Crystal	Space group	System	Theory	Remark	Result
monoclinic hafnium(IV) oxide	-	vacancy-H pair (V_O–H_i), on the O site with 3 Hf neighbours at a mean 2.08 Å, net spin 0 μB at charge +3 and 1 μB at charge +2	HISS	one charge is never the lowest (negative U); the pair isn't bound at some charges; the host also self-traps holes; such values missed their lab check	FWHM at 0 K of the luminescence from hole capture by a centre of charge +2 0.53 eV
β-gallium sesquioxide	C2/m, No. 12	Mg-vacancy pair (Mg_Ga–V_Ga), on the Ga site with 4 O neighbours at a mean 1.84 Å and the Ga site with 4 O neighbours at a mean 1.84 Å, net spin 2 μB at charge +2 and 1 μB at charge +1	DD-r2SCAN	the same atoms are lower as another defect; such values missed their lab check	emission FWHM at 0 K for electron capture in charge state +2 0.61 eV
rutile titanium(IV) oxide	P42/mnm, No. 136	O-site F (F_O), net spin 0 μB at charge +1 and 1 μB at charge 0	DD-r2SCAN	depends on the cell's size; the host also self-traps holes; such values missed their lab check	FWHM at 0 K of the luminescence from hole capture by a centre of charge 0 0.52 eV
hafnium zirconate	Pc, No. 7	Ta-H pair (Ta_Hf–H_i), net spin 0 μB at charge 0 and 1 μB at charge -1, in a metastable form at charge -1	DFT-HSE06	the host also self-traps holes; such values missed their lab check	FWHM at 0 K of the luminescence from hole capture by a centre of charge -1 0.54 eV
4H-carborundum	P63mc, No. 186	Ge-Mg pair (Ge_Si–Mg_Si), on the hexagonal site of Si and the quasi-cubic site of Si, net spin 3 μB at charge +1 and 2 μB at charge 0	DD-r2SCAN	the pair isn't bound at some charges; such values missed their lab check	emission FWHM at 0 K for electron capture in charge state +1 0.36 eV
tetragonal rutile tin(IV) oxide	-	Sn-site In (In_Sn), net spin 1 μB at charge 0 and 0 μB at charge -1	HISS	such values missed their lab check	emission FWHM at 0 K for electron capture in charge state 0 0.54 eV
h-boron nitride	P63/mmc, No. 194	antisite B on the N sublattice (B_N), net spin 0 μB at charge 0 and 1 μB at charge -1	DFT-r2SCAN	such values missed their lab check	emission FWHM at 0 K for electron capture in charge state 0 0.42 eV; FWHM at 0 K of the luminescence from hole capture by a centre of charge -1 0.43 eV
α-aluminum(III) oxide	-	interstitial Ni atom (Ni_i), net spin 1 μB at charge +3 and 2 μB at charge +2	HISS	such values missed their lab check	emission FWHM at 0 K for electron capture in charge state +3 0.87 eV
monoclinic ZrO2	P21/c	Cu on Zr's site, net spin 0 μB at charge -1 and 1 μB at charge -2	DFT-r2SCAN	the spin is unsure; such values missed their lab check	emission FWHM at 0 K for electron capture in charge state -1 0.55 eV
zincblende SiGe	F-43m, No. 216	vacancy-O pair (V_Si–O_i), an ordered alloy, net spin 1 μB at charge -1 and 0 μB at charge -2	DFT-HSE06	the same atoms are lower as another defect; such values missed their lab check	FWHM at 0 K of the luminescence from hole capture by a centre of charge -2 0.11 eV
zirconium(IV) silicate	I41/amd, No. 141	O-site F (F_O), net spin 1 μB at charge 0 and 0 μB at charge -1, in a metastable form at charge 0	DFT-r2SCAN	one charge is never the lowest (negative U); such values missed their lab check	FWHM at 0 K of the luminescence from hole capture by a centre of charge -1 0.73 eV
wurtzite GaN	P63mc	Sn on Ga's site next to interstitial H, net spin 1 μB at charge +1 and 0 μB at charge 0, in a metastable form at charge +1	DFT-r2SCAN	one charge is never the lowest (negative U); such values missed their lab check	emission FWHM at 0 K for electron capture in charge state +1 0.53 eV
diamond-cubic germanium	Fd-3m, No. 227	B-N pair (B_Ge–N_Ge), net spin 0 μB at charge 0 and 1 μB at charge -1	DD-r2SCAN	the pair isn't bound at some charges; such values missed their lab check	emission FWHM at 0 K for electron capture in charge state 0 0.07 eV; FWHM at 0 K of the luminescence from hole capture by a centre of charge -1 0.10 eV
InGaZnO4	P2/m	Sn on Ga's site next to a vacancy of Zn, with its cations ordered, net spin 1 μB at charge 0 and 0 μB at charge -1	DFT-HSE06	one charge is never the lowest (negative U); such values missed their lab check	emission FWHM at 0 K for electron capture in charge state 0 0.51 eV
diamond (carbon)	-	S-H pair (S_C–H_i), net spin 0 μB at charge +1 and 1 μB at charge 0	DFT-r2SCAN	such values missed their lab check	FWHM at 0 K of the luminescence from hole capture by a centre of charge 0 0.43 eV
hexagonal La2O3	P-3m1	N on O's site, net spin 1 μB at charge +6 and 0 μB at charge +5, in a metastable form at charge +5	HISS	it has rearranged away from the named sites; one charge is never the lowest (negative U); an unsure charge correction; such values missed their lab check	emission FWHM at 0 K for electron capture in charge state +6 0.62 eV
α-quartz SiO2	P3221	interstitial B, net spin 0 μB at charge -1 and 1 μB at charge -2, in a metastable form at charge -2	DD-r2SCAN	such values missed their lab check	FWHM at 0 K of the luminescence from hole capture by a centre of charge -2 0.61 eV
tetragonal strontium titanium trioxide	-	Ti-site Os (Os_Ti), net spin 0 μB at charge +4 and 1 μB at charge +3	HISS	an unsure charge correction; depends on the cell's size; may include a distortion of the host itself; such values missed their lab check	emission FWHM at 0 K for electron capture in charge state +4 0.55 eV
cubic yttrium sesquioxide	-	Y-site Ge (Ge_Y), on the Y site with 6 O neighbours at a mean 2.28 Å, net spin 1 μB at charge -2 and 0 μB at charge -3	DFT-r2SCAN	the host also self-traps holes; such values missed their lab check	FWHM at 0 K of the luminescence from hole capture by a centre of charge -3 0.47 eV
diamond cubic Si	Fd-3m	Bi on Si's site next to Se on Si's site, net spin 0 μB at charge +1 and 1 μB at charge 0	DFT-r2SCAN	it has rearranged away from the named sites; such values missed their lab check	emission FWHM at 0 K for electron capture in charge state +1 0.06 eV; FWHM at 0 K of the luminescence from hole capture by a centre of charge 0 0.07 eV
zinc-blende GaP	F-43m	Ge on P's site, net spin 1 μB at charge 0 and 0 μB at charge -1	DFT-r2SCAN	depends on the cell's size; such values missed their lab check	emission FWHM at 0 K for electron capture in charge state 0 0.13 eV
rutile germanium(IV) oxide	-	Ge-site Ir (Ir_Ge), net spin 2 μB at charge +1 and 1 μB at charge 0	DFT-r2SCAN	such values missed their lab check	emission FWHM at 0 K for electron capture in charge state +1 0.54 eV
zinc-blende AlAs	F-43m	vacancy of As, net spin 0 μB at charge +3 and 1 μB at charge +2	DFT-HSE06	one charge is never the lowest (negative U); such values missed their lab check	emission FWHM at 0 K for electron capture in charge state +3 0.16 eV
beta-trisilicon tetranitride	-	interstitial Ta atom (Ta_i), net spin 3 μB at charge +2 and 2 μB at charge +1	DFT-HSE06	such values missed their lab check	emission FWHM at 0 K for electron capture in charge state +2 0.50 eV; FWHM at 0 K of the luminescence from hole capture by a centre of charge +1 0.55 eV